Computed values

crystal	case	method	remark	energy change from the bare film (per pair of charges put on the faces, negative if favorable) [eV]	change in ionisation energy from the bare film (from the bulk band edge, mean of both faces) [eV]
a free-standing (101) film of 6 cation layers cut from polar orthorhombic (Pca21) HfO2	polar axis c, 1×2 cell, with 1 × (O²⁻ added on the positive face and O²⁻ taken off on the negative face) per 73 Å² cell	one-shot HSE06 on r²SCAN+rVV10 orbitals and geometries	not checked against measurements; the bare film is only metastable	-1.852	0.14